At the PBE level, Pt2Fe3 (I4/mmm, No. 139) shows a mean atomic volume of 13.5 Å^3/atom.
At the SCAN level, MoNb5N6 (Cmmm, No. 65) shows a mean atomic volume of 10.8 Å^3/atom.